| Formula | Symmetry | Method | Remark | Alloy formation enthalpy from the F4̄3m parent compounds MgSe and HgSe [meV per atom] |
|---|---|---|---|---|
| MgHg3Se4 | P-43m | vdW-DF-C09 | doubtful: it includes the strain energy of another functional's geometry | 10.65 |
| Mg₃HgSe₄ | P4̄3m, #215 | LDA | doubtful: it includes the strain energy of another functional's geometry | 7.058 |
| MgHgSe₂ | P4̄m2, #115 | LDA | doubtful: it includes the strain energy of another functional's geometry | 12.83 |